Computed values

| formula | space group | system | method | remark | result |
|---|---|---|---|---|---|
| tetragonal SnTa | No. 139 | - | r2SCAN | - | mean density of states in a window of roughly ±0.2 eV centred on EF 0.707 states/eV per atom; mean Fermi velocity ⟨vF⟩ 3.942 10⁵ m/s; polarization-averaged intraband plasma energy 4.003 eV; intraband plasma energy for polarisation parallel to the basal plane 4.507 eV; bare c-axis plasma frequency ωp,c 2.729 eV; mean ρ0 × λ over crystal directions 14.73 10⁻¹⁶ Ω m² |
| rhombohedral PtTe | No. 166 | -1.6% biaxial strain parallel to (0001) | LDA (VWN) | - | mean density of states in a window of roughly ±0.2 eV centred on EF 0.463 states/eV per atom; mean Fermi velocity ⟨vF⟩ 7.962 10⁵ m/s |
| Mn2PtGe | P4/mmm | -3.6% uniaxial strain along [100], other dimensions held | r2SCAN | - | mean density of states in a window of roughly ±0.2 eV centred on EF 0.557 states/eV per atom; mean Fermi velocity ⟨vF⟩ 4.437 10⁵ m/s; spin polarisation of the electronic states near the Fermi level 9.26 %; highest spin magnetic moment among all atomic sites 3.898 μB; strain energy 10.86 meV/atom; uniaxial stress (+ tensile, − compressive) -6.573 GPa |
| tetragonal GaTaP | No. 129 | - | r2SCAN+SOC | - | mean density of states in a window of roughly ±0.2 eV centred on EF 0.344 states/eV per atom |
| rhombohedral Fe3ZnY2 | No. 166 | - | rVV10 | - | mean density of states in a window of roughly ±0.2 eV centred on EF 1.034 states/eV per atom; spin polarisation of the electronic states near the Fermi level -40.95 %; highest spin magnetic moment among all atomic sites 1.742 μB |
| CaAg2In | Fm-3m | - | LDA | - | mean density of states in a window of roughly ±0.2 eV centred on EF 0.426 states/eV per atom |
| orthorhombic Sn3Si6C | No. 44 | at a pressure of 2 GPa | HSE03 | - | mean density of states in a window of roughly ±0.2 eV centred on EF 0.106 states/eV per atom |
| BaLaNiO4 | I4mm | - | HSE06 | doubtful: the run may have ended in a false, metastable or unconverged electronic or spin state | mean density of states in a window of roughly ±0.2 eV centred on EF 0.081 states/eV per atom |
| monoclinic Mo5Ta3 | No. 5 | - | r2SCAN-L | - | mean density of states in a window of roughly ±0.2 eV centred on EF 0.525 states/eV per atom |
| tetragonal La2CuN2 | No. 139 | - | r2SCAN+D3(BJ) | - | mean density of states in a window of roughly ±0.2 eV centred on EF 0.318 states/eV per atom |
| rhombohedral ordered In1.5Al0.5Se3 | No. 146 | -0.75% biaxial strain parallel to (0001) | rev-vdW-DF2 | - | mean density of states in a window of roughly ±0.2 eV centred on EF 0.117 states/eV per atom |
| C15 NbCo2 | Fd-3m | - | LDA (VWN) | - | mean density of states in a window of roughly ±0.2 eV centred on EF 1.579 states/eV per atom |